{"formula": "orthorhombic VMoP2", "sg": "Imm2", "xc": "r2SCAN", "λ_e-ph": 0.362, "electron MFP at room temperature [nm]": 6.148}
{"formula": "monoclinic ZrNbAl6", "sg": "C2/m", "xc": "r2SCAN", "λ_e-ph": 0.186, "electron MFP at room temperature [nm]": 14.07}
{"formula": "Ga2AlN2P", "sg": "P3m1", "case": "-2% biaxial strain in the (11-20) plane", "xc": "r2SCAN", "remark": "doubtful", "λ_e-ph": 0.108, "electron MFP at room temperature [nm]": 45.04}
{"formula": "orthorhombic ScZnGaAl", "sg": "Pmmm", "xc": "r2SCAN", "λ_e-ph": 0.229, "electron MFP at room temperature [nm]": 17.36}
{"formula": "orthorhombic ordered BaSn0.5Ge0.5", "sg": "Amm2", "xc": "r2SCAN", "remark": "doubtful", "λ_e-ph": 0.160, "electron MFP at room temperature [nm]": 11.86}
{"formula": "cubic MgYScAl", "sg": "F-43m", "xc": "r2SCAN", "λ_e-ph": 0.209, "electron MFP at room temperature [nm]": 7.379}
{"formula": "orthorhombic Ti2Zn2Sn", "sg": "Cmmm", "xc": "r2SCAN", "λ_e-ph": 0.303, "electron MFP at room temperature [nm]": 3.926}
{"formula": "CaYRh2", "sg": "Fm-3m", "xc": "r2SCAN", "λ_e-ph": 0.111, "electron MFP at room temperature [nm]": 34.25}